DFT results

According to HSE06, Gd3MgO (R-3m, no. 166) has a calculated E_gap of 0.00 eV.
At the r2SCAN level, In3AlSb4 (Pm) (on the lattice of Ga3AlSb4) shows a mean nearest-neighbour distance of 2.625 angstrom and an average In-site bond length (4 nearest neighbors) of 2.696 angstrom.
At the rMS-RPBEl level, CSiSn (Imm2, no. 44) shows an average volume per atom of 17.4 Å^3/atom.
At the r2SCAN+D4 level, InGaS2 (Pmn21) shows a heat of formation of -0.75 eV atom⁻¹.
According to PBEsol, Cu2MgS4Si (I-42m, no. 121) has a θ_D from the mean sound velocity of 372.6 K.
According to HSE06, Au2HfSc2 (P-3m1, no. 164) has an average volume per atom of 22.1 Å^3/atom.
According to r2SCAN, Ti2Pt2NiCuAl2 (P-4m2) (at 2.5 GPa) has a lowest zone-center optical phonon frequency (negative if imaginary) of 30.22 1/cm.
At the PBEsol level, BaMgSi3 (I-4m2, no. 119) shows an average volume per atom of 21.6 Å^3/atom.
According to r2SCAN, CaCd2Cs2Te4 (C2/m, no. 12) has a heat of formation of -1.18 eV atom⁻¹.
At the PBEsol level, AlCuPdZr (F-43m, no. 216) (remark: without LO-TO splitting) shows a highest Γ-point phonon frequency of 252 1/cm.
According to PBEsol, In2OY4 (I4/mmm, no. 139) has a lowest zone-center optical phonon frequency (negative if imaginary) of 73.33 1/cm.
According to r2SCAN, ScZrRuCu (P4mm) has a room-temperature resistivity of 28.8 micro-ohm cm.
According to PBEsol, LaNaSe2 (P-3m1, no. 164) has an average volume per atom of 28.5 Å^3/atom.
As measured, Pt2Si (I4/mmm) has a formation enthalpy of -213.4 kJ/mol. At the RPA@PBEsol level, diplatinum silicide (Fm-3m, no. 225) (remark: doubtful: it includes the strain energy of another functional's geometry) shows a heat of formation of -0.65 eV atom⁻¹.
According to LDA+U, TiGeO4 (Cmmm) has an energy relative to the I-4m2 phase of -77.59 meV atom⁻¹.
According to HSE03, CdMg2S3 (I-4m2, no. 119) has a calculated min. direct gap of 3.354 eV.